Simulation summary

compound	space group	theory	remark	energy of mixing ΔE_mix (reference states: BiSb3 and Sb3As, both in space group R-3m) [meV per atom]
BiSb6As	R3m	r2SCAN	doubtful	10.86